Computed values

amorphous MoO₃ with 4.1 × 10¹⁴ OH/cm² (model of Mo native oxide), reaction O-H* + Ru(tmm)(CO)3 → O-Ru(CO)3(tmm·H)* (Ru(tmm)(CO)3 = tricarbonyl(trimethylenemethane)ruthenium) at a full inhibitor layer of (dimethylamino)trimethylsilane (bound by SiMe3(NMe2) + H* → SiC3H9* + C2H7N; 2.7 per nm²), supercell area of 1.46 nm² | HSE06-D3(BJ)//r2SCAN+rVV10 (remark: not checked against measurements; a surface atom is drawn up, over an unknown barrier; one patch of a glass that a learned potential made) | energy of the adsorbed products relative to the separated reactants 0.10 eV
octafluorocyclobutane adsorbed on α-cristobalite SiO2(101) with 4.9 single silanols per nm², associative (non-dissociative) adsorption at 0.61 nm⁻² | RPBE-D3//r2SCAN+rVV10 (remark: the same calculation in r2SCAN+rVV10 missed its lab check) | E_ads (negative for stable adsorption) -0.22 eV
gas-phase dissociation AlMeF2⁻ → AlMeF + F⁻ | ωB97M-V//ωB97X-D3(BJ) (remark: not checked against measurements) | dissociation energy at 0 K 3.78 eV
an extra Al atom in amorphous W2N, relaxed from the largest voids, mean over sites | r2SCAN (remark: a learned potential made the glass) | QB(Al), relaxed site 2.10 e | Al Bader volume at the local minimum 5.4 Å³ | magnetic moment on Al at its relaxed site 0.0 μ_B | dNN of Al at its relaxed site 1.92 angstrom
amorphous WO3 with 4.1 OH per nm² (a model of tungsten's native oxide), reaction BuPO3H2 → O2P(OH)Bu* + H* (by O-H scission; BuPO3H2 = butylphosphonic acid), 1.46 nm² cell, gas at 10 Pa | transition-state theory on r2SCAN+rVV10 (remark: this method missed its lab check on sticking probabilities; a lower path may exist; one patch of a glass that a learned potential made; with estimated vibrations) | log10 of the frequency factor for reaction of the adsorbed molecule in s⁻¹ at 250 °C 12.0 | base-10 logarithm of the unimolecular rate constant from the adsorbed state in s⁻¹ at 250 °C 8.0
(01-12) InF₃ surface, ligand transfer F* + Hhfac → hfac* + HF, which hands hfac to a top In atom (originally bonded to 6 F), cell area 1.17 nm² | r2SCAN+rVV10 (remark: not checked against measurements) | adsorption energy of the reactant in the initial state, negative when bound -0.94 eV | ΔE from separated reactants to adsorbed products, prior to desorption -0.77 eV | overall reaction energy for the lowest-energy surface structure found, separated reactants to separated products -0.40 eV
cubic gallium phosphide, vacancy–O complex (V(Ga)–O(P)), ground-state structure at each charge state q | DD-r2SCAN (remark: not checked against measurements) | E(-/2-) - E_VBM 0.88 eV | pressure dependence of the (-1/-2) level above EV, d(ET − EV)/dP -11 meV/GPa | pressure coefficient of EC − ε(-1/-2) -7 meV/GPa
osmium in P6₃/mmc, #194, self-supporting film (orientation (0001), thickness 0.22 nm), 1-atomic-layer slab | r2SCAN (remark: not checked against measurements; the relaxation wasn't fully converged; magnetic here, unlike the bulk, perhaps spuriously) | energy ΔE above the bulk crystalline phase (T = 0 K) 2.954 eV atom⁻¹ | (E − E_bulk)/A at 0 K (A the nominal surface area) 3.64 J/m^2
Hf(NEtMe)4 adsorbed on bare monoclinic ZrO2(-111), associative (non-dissociative) adsorption at 0.75 nm⁻² | ωB97M-V//r2SCAN+rVV10 (remark: not checked against measurements) | E_ads (negative for stable adsorption) -4.03 eV
amorphous InGaZnO4, random O atom, defect-free | r2SCAN with a full core hole (remark: such values missed their lab check; a learned potential made the glass) | O K-edge XAS centroid (528–548 eV, 1 eV broadening, calibrated to the measured ZnO peak, averaged over the 6 O sites bonded to 2 In, 1 Ga and 1 Zn) 538.54 eV | intensity-weighted mean energy of the O K-edge absorption from 528 to 548 eV, averaged over the 3 sites bonded to 2 indium and 2 zinc atoms, with 1 eV broadening and calibration to the measured peak of ZnO 538.41 eV | intensity-weighted mean energy of the O K-edge absorption from 528 to 548 eV, averaged over the 3 sites bonded to 3 indium and 1 gallium atoms, with 1 eV broadening and calibration to the measured peak of ZnO 538.61 eV | intensity-weighted mean energy of the O K-edge absorption from 528 to 548 eV, averaged over the 5 sites bonded to 3 indium and 1 zinc atoms, with 1 eV broadening and calibration to the measured peak of ZnO 538.35 eV | intensity-weighted mean energy of the O K-edge absorption from 528 to 548 eV, averaged over the 5 sites bonded to 1 indium and 2 gallium atoms, with 1 eV broadening and calibration to the measured peak of ZnO 538.64 eV | O K-edge XAS centroid (528–548 eV, 1 eV broadening, calibrated to the measured ZnO peak, averaged over the 3 O sites bonded to 1 In, 2 Ga and 1 Zn) 538.55 eV
clean bixbyite In₂O₃(111), reaction In(dmae)3* + 3 H* (on O) → In vacancy holding 3 H + In(dmae)3(g) (dmae = 2-dimethylaminoethoxide) at a top In atom (originally bonded to 5 O), cell area 1.78 nm² | HSE06-D3(BJ)//r2SCAN+rVV10 (remark: not checked against measurements; a state may be metastable; crowded by its periodic images; the last uptake includes an O atom's return to its site) | etch product desorption energy 3.96 eV
reaction of [Zr(OH)₂(H₂O)₆]²⁺ with H₂O₂ in water to give [Zr(O₂)(H₂O)₆]²⁺ and 2 H₂O, ligand, in any protonation state: peroxide | LC-ωPBE-D3(BJ)/SMD//B3LYP-D4 with no outer waters (remark: not checked against measurements, and ωB97M-V/SMD's mean absolute error on binding constants is 8.1 log units) | decadic logarithm of Keq at 25 °C 6.1
Pt(111) whose terrace holds 5.6 Cl atoms per nm², etch step *PtCl + *Cl → PtCl2(g) (the Pt is an adatom, and takes Cl from the terrace), cell area 1.07 nm² | transition-state theory on RPBE//r2SCAN+rVV10 (remark: not checked against measurements; its electronic state is in doubt; the products lie above the transition state; the saddle may be that of another motion) | log10 k for crossing the barrier at 25 °C (k in s⁻¹) 11.0 | log10 k for crossing the barrier at 250 °C (k in s⁻¹) 11.7 | log10 k for crossing the barrier at 600 °C (k in s⁻¹) 12.1
amorphous In-Ga-Zn-O (In:Ga:Zn = 5:1:3), O atom (bonded to 3 In and 1 Zn; 2.80 Å from the defect) at interstitial H (charge -1; as a hydroxyl; nearest metals In at 2.5 Å, In at 2.6 Å, In at 2.6 Å, In at 2.7 Å and Zn at 3.4 Å) | r2SCAN (remark: not checked against measurements; a learned potential made the glass; it may ionize in a larger cell; metals trap two of the electrons, and in HSE06 such forms are almost never as stable as charge +1; includes a lasting rearrangement of the glass; without the cell's charged background, about 0.2 eV higher per unit of positive charge; with the core hole its sign may differ) | O 1s XPS binding energy shift (initial-state approximation) referenced to the mean of all O sites in the defect-free film -0.07 eV | initial-state O 1s core-level binding energy shift relative to the same atom in the defect-free structure -0.05 eV
pristine TiN(100) against an amorphous SiO₂ surface carrying 4.1 OH groups per nm², initial uptake of RuO4 after the inhibitor ethanol (100 Pa; a layer with a one-molecule gap in each cell wherever it stays), precursor pressure of 10 Pa | transition-state theory on rev-vdW-DF2//r2SCAN+rVV10 (no better than guessing on published processes) (remark: this method missed its lab check on sticking probabilities; first steps on ideal surfaces, not a film's selectivity; one patch of a glass that a learned potential made; the limits are for a further step that takes 1 s or no time; the slab has a lower form; this approach missed its lab check on selectivity; uptake on TiN(100) is rough) | lower-bound estimate of the decadic logarithm of the uptake-rate ratio of TiN(100) to SiO₂ at 150 °C 12.2 | lower-bound estimate of the decadic logarithm of the uptake-rate ratio of TiN(100) to SiO₂ at 250 °C 10.7 | lower-bound estimate of the decadic logarithm of the uptake-rate ratio of TiN(100) to SiO₂ at 350 °C 9.6 | upper bound on log10(r_TiN(100)/r_SiO₂) at 150 °C 24.7 | upper bound on log10(r_TiN(100)/r_SiO₂) at 250 °C 23.1 | upper bound on log10(r_TiN(100)/r_SiO₂) at 350 °C 21.9
Si nitride Si-N bond cleavage by HF + H₃O⁺ (Si(NH₂)₃-NHSiH₃ cluster, water as solvent), 3 more waters included explicitly, 1 mol dm⁻³ etchant with its components already associated, proceeds associatively | PBE0-D3(BJ)/SMD//B3LYP-D4 (remark: this method missed its lab check; the change with temperature is unreliable; probably overstates the barrier, as another protonated group would leave first; another path, with a much lower barrier, may be taken instead; ωB97M-V's Si-N barriers are far below those from measured etch rates) | log₁₀(k_TST/s⁻¹) per bond (80 °C, [preassociated etchant] = 1 M) 4.5
free pair of neutral chromium and iodine atoms, spin treatment: unrestricted, state: lowest found | scalar-relativistic r2SCAN | excess of α over β electrons at an interatomic distance of 0.3 Å 1 | excess of α over β electrons at an interatomic distance of 0.45 Å 3 | excess of α over β electrons at an interatomic distance of 0.5 Å 3 | excess of α over β electrons at an interatomic distance of 0.6 Å 3 | excess of α over β electrons at an interatomic distance of 0.7 Å 3 | excess of α over β electrons at an interatomic distance of 0.8 Å 1
gaseous COCl2, name: carbonyl chloride | ωB97M-V without VV10//ωB97X-D3(BJ) (remark: not checked against measurements) | orientationally averaged static electronic polarizability 6.72 Å³
polar Pca2₁ HfO₂ with cation-site fractions of 12.5% In and 12.5% Nb, fully relaxed, one Hf₂₄In₄Nb₄O₆₄ special quasirandom structure (SQS), single-domain, x_1 along the long axis and x_3 along P, with P referenced to fluorite | r2SCAN+rVV10 (remark: not checked against measurements) | stiffness coefficient C11 344 GPa | stiffness coefficient C22 392 GPa | stiffness coefficient C33 382 GPa | stiffness coefficient C23 129 GPa | stiffness coefficient C13 97 GPa | stiffness coefficient C12 135 GPa
adsorbed SiCl on the (0001) surface of cobalt, A = 0.85 nm² | rev-vdW-DF2 (remark: not checked against measurements; the program warned about an electronic state) | mean formation energy per adsorbate at 8.2 per nm², referenced to SiH₄(g), HCl(g) and H₂(g) -2.08 eV
electron-attachment-induced cleavage of vapor-phase HCO into neutral CO and the atomic hydrogen anion | CCSD(T)//ωB97X-D3(BJ) (remark: not checked against measurements) | 0 K thermochemical threshold energy -0.13 eV
ruthenium aluminide in Pm-3m, #221, self-supporting film (orientation (110), thickness 1.9 nm), 9 atomic planes, ordered array of 7.9 H adatoms per nm² on the upper surface, at 300 K, current flow in the [1-10] direction | PBEsol on rescaled r2SCAN geometries (remark: not checked against measurements; a slightly lower magnetic state may exist) | ballistic-limit G/W 20.5 G₀/nm | area-normalized ballistic conductance 0.838 ×10¹⁵ S/m² | specific ballistic conductance (G/A) divided by its bulk value 0.612 | electrical conductivity normalized to the bulk value for the same constant relaxation time 0.499
RuCp adsorbed on Ru(10-15) | RPBE//rev-vdW-DF2 (remark: the same calculation in rev-vdW-DF2 missed its lab check) | formation energy E_f with respect to solid ruthenium and gaseous CH₄ and H₂ 5.11 eV
amorphous Si3N4 with 4.3 NH2 and 4.3 NH per nm², reaction [C5HF6O2]* + Ru(tmm)(CO)3 → [C5HF6O2]Ru(tmm)(CO)2* + CO (Ru(tmm)(CO)3 = tricarbonyl(trimethylenemethane)ruthenium) at a full inhibitor layer of hexafluoroacetylacetone (enol) (bound by Hhfac + NH2* → C5HO2F6* + NH3; 1.7 per nm²), less one molecule per cell,, 1.16 nm² cell, gas at 10 Pa | transition-state theory on HSE06-D3(BJ)//r2SCAN+rVV10 (remark: not checked against measurements; its edge-sharing tetrahedra may be unusually reactive; one patch of a glass that a learned potential made; the slab has a lower form; with estimated vibrations) | base-10 logarithm of the unimolecular rate constant from the adsorbed state in s⁻¹ at 250 °C -6.4
transition state of the gas-phase protolysis NiCp2 + HCl → NiCpCl + CpH, triplet pathway | ωB97X-D3(BJ) | imaginary frequency ν‡ (absolute value) 234 cm^-1 | Hirshfeld group charge Q of the atoms originating from the first reactant 0.01 e | net spin population (α − β) on the first reactant moiety 1.94
amorphous In-Ga-Zn oxide (In:Ga:Zn = 10:1:1), O atom (bonded to 3 In and 1 Zn; 2.84 Å from the defect) at interstitial H (charge -1; as a hydroxyl; nearest metals In at 2.6 Å, Ga at 2.7 Å, In at 2.7 Å, In at 3.1 Å and Zn at 3.2 Å) | r2SCAN (remark: not checked against measurements; a learned potential made the glass; metals trap two of the electrons, and in HSE06 such forms are almost never as stable as charge +1; includes a lasting rearrangement of the glass; without the cell's charged background, about 0.2 eV higher per unit of positive charge; with the core hole its sign may differ) | O 1s XPS binding energy shift (initial-state approximation) referenced to the mean of all O sites in the defect-free film 0.29 eV | initial-state O 1s core-level binding energy shift relative to the same atom in the defect-free structure 0.01 eV
gas-phase dissociative electron attachment e⁻ + GeCl4(PMe3) → GeCl3(PMe3) + Cl⁻ | ωB97M-V//ωB97X-D3(BJ) (remark: not checked against measurements) | 0 K thermochemical threshold energy -0.37 eV
the gas-phase dissociative electron attachment e⁻ + AsO2Br → AsOBr + O⁻ | PBE0-D3(BJ)//ωB97X-D3(BJ) (remark: not checked against measurements) | 0 K thermochemical threshold energy 1.43 eV
hexagonal gallium nitride, Mn dopant on a Ga site (Mn(Ga)), charge -1, spin 5/2, about C3v symmetry, nucleus: Mn with 4 N at 2.07 to 2.08 Å, part of the defect and with the most spin | PBEsol on HSE06 geometries | Voronoi atomic spin population ρ 4.344 electrons
molybdenum phosphide in P-6m2, #187, Al diffusion by exchange with a vacancy, substituting for P, as a complex with a vacant P site | r2SCAN (remark: this method missed its lab check) | activation energy for diffusion with a frozen-in vacancy concentration 1.96 eV
gaseous SiCl2(NHMe2)⁺, doublet, cation of: dichloro(dimethylamine)silicon | ωB97X-D3(BJ) | zero-point energy EZP 2.756 eV
antipolar orthorhombic (Pbca) HfO2 with Zr on 50% of the cation sites, with the dopants filling adjacent cation planes in turn, normal to the polar phase's a axis, fully relaxed Hf₁₆Zr₁₆O₆₄ supercell | r2SCAN | calculated E_gap (counting any defect levels) 4.48 eV